According to SevenNet-l3i5 (machine-learned potential), tetragonal Ni₁₅CoFe₄ (P4/mmm) (uniaxial ε_[110] = -3%, ε⊥ = 0) has a strain energy of 11.13 meV per atom and a uniaxial stress (tension positive) of -11.28 GPa.

According to rVV10, triclinic CH₈N₄O₄S (P1̄) (under 0.5 GPa) has a mean atomic volume of 8.5 Å³ per atom.

At the HSE06 level, monoclinic GaIn₄N₂As₃ (Cm) (remark: doubtful: it includes the strain energy of another functional's geometry) shows a ΔHf of -0.05 eV/atom.

At the r2SCAN+D3(BJ) level, PdTa2Se6 (C2/m) (on the lattice of PdV2Se6) shows an electronic DOS in a window of about ±0.2 eV centered on the Fermi energy of 0.444 states/eV per atom.

At the LDA level, tetragonal In₂CoSc₃ (P4/mmm) shows an electronic DOS in a window of about ±0.2 eV centered on the Fermi energy of 0.763 states/eV per atom and a maximum local spin moment of 0.255 μ_B.

At the r2SCAN level, MnFeNi4Ga2 (P4/mmm) (+3% uniaxial strain along [001], other dimensions held) shows an average nearest-neighbor distance of 2.524 Å, a shortest Mn–neighbor distance in the first coordination shell of 2.568 Å and a maximum first-shell bond length around manganese of 2.693 Å.

According to PBEsol+DMFT, Hf4PtPd (P4/mmm) (+1.5% biaxial strain in the (001) plane) has a largest paramagnetic-state d-shell local moment at long times of 0.019 μ_B, a largest instantaneous d-electron local moment of 0.809 μ_B and a quasi-particle mass in units of the bare band mass of 1.004.

According to rev-vdW-DF2, Hf5SnN8 (F-43m) has an electron band mass of 0.38 mₑ.

At the r2SCAN level, orthorhombic Hf₃Ta₃Ti₂ (Immm) shows a mean atomic volume of 19.3 Å³ per atom.

At the HSE06 level, tetragonal HgLiNaTe₂ (I4̄m2) (remark: doubtful) shows a directionally averaged hole effective mass (harmonic mean) of 0.207 mₑ.

According to LAK, Ba2IrPtS6 (Fm-3m) has a ΔHf of -0.84 eV/atom.

At the AM05 level, hexagonal Co₂SrBaO₆ (P6̄m2) (remark: doubtful: it includes the strain energy of another functional's geometry) shows a total energy with respect to the P4/mmm structure of -156.9 meV per atom.